Compound, Symmetry, System, Method, Remark, Result
cubic diamond (C), -, "Ni_C center, charge -1, spin 3/2, about Td symmetry, nucleus: C with 4 C at 1.52 to 1.55 Å, 3.92 Å from the atom with the most spin, mean of 12 alike", r2SCAN on HSE06 geometries, -, net unpaired spin inside the atomic Voronoi polyhedron 0.024 electrons
"Ru(CH₂CHCHCH₂)(CO)₃* on H-precovered Ru(0001), 10.1 H nm⁻²", -, 1.59 nm² cell, r2SCAN+rVV10//rev-vdW-DF2, the same calculation in rev-vdW-DF2 missed its lab check on clean surfaces; a ligand is bound by another atom than usual; the search may have missed a lower arrangement of the layer, "adsorption energy, with more negative values meaning stronger binding -4.04 eV; change in E_ads with respect to the pristine surface (positive = less strongly bound) 0.84 eV"
germanium adatom on molybdenum (211), -, -, RPBE, the same calculation in r2SCAN+rVV10 missed its lab check on barriers, "surface migration energy by the hopping mechanism, easiest direction 0.415 eV; Ed (hopping, second easiest direction) 1.474 eV; surface exchange barrier 1.584 eV"
amorphous In-Zn oxide (In:Zn = 5:1), -, "In atom (bonded to 5 O at 2.11 to 2.28 Å), defect-free, quenched sample 4", HSE06 on r2SCAN geometries, "such values missed their lab check, which had only other elements; a learned potential made the glass", quadrupole coupling constant C_Q of ¹¹⁵In 321 MHz
amorphous ternary oxide containing indium and zinc in a mole ratio of 2 to 1, -, "In atom (bonded to 5 O at 2.04 to 2.32 Å), defect-free, quenched sample 7", HSE06 on r2SCAN geometries, "such values missed their lab check, which had only other elements; a learned potential made the glass", quadrupole coupling constant C_Q of ¹¹⁵In 281 MHz
pristine (110) facet of InAs, -, "recoil ejection of In from the surface, kick along the outward normal to the In atom, which has 3 In-As bonds to the surface and lies 0.72 Å below the highest atom, 1.57 nm² cell at 0 K, one trajectory after a recoil of 6.49 eV", r2SCAN molecular dynamics, -, "local moment μ_In (within atomic spheres, t = 139.29 fs) 0.01 Bohr magnetons; local moment μ_In (within atomic spheres, t = 162.51 fs) 0.00 Bohr magnetons; local moment μ_In (within atomic spheres, t = 193.27 fs) 0.00 Bohr magnetons; local moment μ_In (within atomic spheres, t = 227.64 fs) 0.08 Bohr magnetons"
ScAl, Pm-3m, "Mn migration by the vacancy mechanism, on Al's site, paired with a vacancy of Al", PBEsol on r2SCAN geometries, not checked against measurements, "vacancy–solute binding energy, positive for attraction -0.02 eV"
Re(0001) (clean surface), -, "ordered monolayer of the carboxylic acid C9H18O2 (R-COOH → RCOO* + ½ H2, R = octyl), 5.08 molecules per nm², 1 per cell", optB88-vdW on rev-vdW-DF2 geometries, not checked against measurements, grafting energy per molecule from the vapour onto the ungrafted surface (favourable when negative) -2.40 eV
an O vacancy near the interface of amorphous HfO2 on monolayer WS2, -, "5.2 Å into the amorphous HfO2 from interface 1, at a site bonded to 4 Hf", HSE06+D3(BJ), one site in one model; one charge is only metastable; includes a wider rearrangement of the stack; not converged with the cell's size; a lower structure may be missing; this method missed its lab check; includes rebonding, ΔQ = (Σ mi ΔR_i²)^½ between charge states +2 and +1 33.9 amu^½ Å
amorphous In-Ga oxide (In:Ga = 1:1), -, "O atom (bonded to 2 In and 2 Ga; 3.05 Å from the defect) at an O vacancy (charge 0; the missing O was bonded to 3 Ga; nearest metals Ga at 1.5 Å, Ga at 1.6 Å, Ga at 2.4 Å, In at 3.4 Å and Ga at 3.4 Å)", r²SCAN, such values missed their lab check; a learned potential made the glass, ¹⁷O quadrupole coupling C_Q (eQV_zz/h) 2.99 MHz; asymmetry ηQ of the quadrupole coupling tensor 0.44
Nb(110) (clean surface), -, "ordered monolayer of the carboxylic acid C11H5F17O2 (R-COOH → RCOO* + ½ H2, R = 1H,1H,2H,2H-perfluorodecyl), 3.72 molecules per nm², 2 per cell", rev-vdW-DF2, "this kind of calculation missed its lab check; a carboxylate has bent over, and binds through its carbon too", "ML thickness (top atom of uncoated substrate to top atom of film, leaving out H) 15.6 Å"
monoclinic ZrO2, P21/c, "C on O's site next to Ti on Zr's site, charge +1, spin 1/2, on the O site with 3 Zr at a mean 2.09 Å, about C1 symmetry, nucleus: Zr with 6 O at 2.04 to 2.28 Å and 1 C at 2.39 Å, 2.39 Å from the atom with the most spin", r2SCAN on HSE06 geometries, hardly checked against measurements for such a metal; this charge is never the stable one; the isotropic part lacks core polarization; in a test radical the isotropic part was over 25% off the all-electron value, ⁹¹Zr dipolar hyperfine term T (A∥ = a_iso + 2T) -2.41 MHz
unpassivated MgO(100) surface, -, "etch step PF3(g) → F (on 2 Mg) + PF2 (on 2 Mg and 1 O), with the surface's Mg-O parted (PF3 breaking its P-F bond), 1.41 nm² cell", RPBE//r2SCAN+rVV10, not checked against measurements; the path starts from an adduct; the saddle covers only a later part of the step; the saddle may be that of another motion, energy barrier measured from the path's initial state 0.78 eV; barrier height relative to the separated reactants 0.40 eV
2H-AlN, -, "Zr_Al-Si_Al complex, charge 0, spin 1, about C1 symmetry, nucleus: Si with 4 N at 1.71 to 1.79 Å, part of the defect, 3.2 Å from the atom with the most spin", r2SCAN on HSE06 geometries, -, net unpaired spin inside the atomic Voronoi polyhedron 0.026 electrons
"heavily yttrium-doped InP (F-43m, 1.2×10²¹ dopant atoms/cm³ on 6.25% of the indium sites)", -, "periodic array of neutral dopants, at the undoped r2SCAN+rVV10 lattice, no spin-orbit coupling", HSE06 on r2SCAN geometries, this method missed its lab check, calculated change in the gap between the host-like VBM and CBM on doping 0.265 eV
4H-SiC, P63mc, "S on C's site next to vanadium (V, which isn't a vacancy) on Si's site, 4H polytype, charge +2, spin 1/2, on the quasi-cubic site of C and the quasi-cubic site of Si, about Cs symmetry, nucleus: C with 3 Si at 1.86 to 1.87 Å and 1 V at 1.95 Å, 1.95 Å from the atom with the most spin, mean of 2 alike", PBEsol on HSE06 geometries, -, ¹³C isotropic hyperfine parameter a_iso -10.1 MHz; axial component b of the carbon-13 hyperfine tensor (A∥ = a + 2b) 3.37 MHz; net unpaired spin inside the atomic Voronoi polyhedron 0.023 electrons
"HfO₂ (amorphous, 6.7 surface OH per nm²)", -, "C atom (in C6H17HfN2O; bonded to 3 H and C; one of 2 alike) of the adsorbed product of the step O-Hf(NEtMe)3* + H2O → O-Hf(NEtMe)2(OH)* + HNEtMe (earlier: Hf(NEtMe)4 binds at O-H and loses NEtMe as HNEtMe), coverage 0.84 per nm²", r2SCAN ΔSCF on r2SCAN+rVV10 geometries, "not checked against measurements; one small patch, and a learned potential made the glass; the product may have lower forms", "BE(C 1s) − BE(C 1s of C bonded to 3 H and one C in Hf(NEtMe)4 gas) -0.97 eV; initial-state contribution to the C 1s core-level shift relative to C bonded to 3 H and C in gaseous Hf(NEtMe)4 -0.28 eV; C 1s core-level shift, final-state (screening) term, referenced to C bound to 3 H and C in gaseous TEMAH -0.69 eV"
O dangling bond (backed by one Si) with added H near the interface of amorphous SiO2 on monolayer MoS2, -, 2.4 Å into the amorphous SiO2 from interface 2, HSE06+D3(BJ), one site in one model; a lower structure may be missing; this method missed its lab check, "E_pass with H₂ molecules, EF at midgap of monolayer MoS₂, negative means exothermic -2.73 eV"
"SiF₃–N(CH₃)SiH₃ + H₃O⁺(aq) (Si–N acid hydrolysis, SiCN cluster model)", -, "3 further explicit waters, etchant at 1 mol/L, an alternative to the lowest path found, associative path", r2SCAN-D4/SMD//B3LYP-D4, "this method missed its lab check; rough, as a constrained structure stands in for a saddle; ωB97M-V's Si-N barriers are far below those from measured etch rates", "ΔG‡(25 °C, largest rise from reactants or any earlier minimum) 56.7 kJ mol⁻¹"
hydroxyl-terminated hexagonal La₂O₃(0001) with a surface OH density of 10.0 nm⁻², -, "band of the bend of OH bonded to three La (mixed with the bend of OH bonded to Hf and La; the 2nd highest in wavenumber of 4 such; one mode per cell) at the reacting site after the step O-H* + O-HfCl3* → (O)2HfCl2* + HCl (earlier: HfCl4 binds at O-H and loses Cl as HCl), 1.2 nm² cell", PBEsol, "not checked against measurements; one of several forms of this termination; the product may have lower forms; rough, from few k-points", in-plane IR intensity per cell (x + y) 130 km/mol
WC-type TaN, -, "diffusion of the C_N-V_N complex, path: the lowest for long-range travel within one plane", r²SCAN, not checked against measurements, activation barrier for hopping 4.67 eV
Ti₃SiC₂, P6₃/mmc, diffusion of interstitial silver, r²SCAN, not checked against measurements, "migration barrier within the (001) plane 0.07 eV; solution energy at the highest saddle point, relative to bulk Ag 2.25 eV"
amorphous ternary oxide containing gallium and zinc in a mole ratio of 1 to 2, -, "Ga atom (neighbours O at 1.81, 1.88 and 1.90 Å; nearest metal Zn at 2.55 Å; 2.13 Å from the defect) with the most spin in its sphere at an O vacancy holding one H (charge 0; as H on metal; the missing O was bonded to 2 Ga and 1 Zn; nearest metals Zn at 1.6 Å, Ga at 1.9 Å, Ga at 2.1 Å, Zn at 3.1 Å and Zn at 3.5 Å)", r²SCAN, not checked against measurements; a learned potential made the glass; this method's Ga and In couplings were 30 to 70% too small in two measured radicals; the isotropic part lacks core polarization; this form is never the stable one in HSE06, ⁶⁹Ga isotropic HFC constant 2031 MHz; ⁶⁹Ga principal hyperfine coupling (smallest in magnitude) 1947 MHz; principal value of A(⁶⁹Ga) with the second-largest magnitude 1956 MHz; principal ⁶⁹Ga hyperfine coupling constant of largest magnitude 2190 MHz
"aqueous Si–Ge hydrolysis (cluster: SiH₃-GeH₃, model for: SiGe, reagent: H2O, assisting species: H₃PO₄)", -, "3 further explicit waters, etchant at 1 mol/L, direct path with no adduct", LC-ωPBE-D3(BJ)/SMD//B3LYP-D4, this method missed its lab check; ωB97M-V's barriers for Ge and SiGe are far above those from measured etch rates, "ΔG‡(25 °C, largest rise from reactants or any earlier minimum) 133.2 kJ mol⁻¹; lg(k/s⁻¹) per bond from Eyring theory at 25 °C and c(etchant) = 1 mol/L -10.5"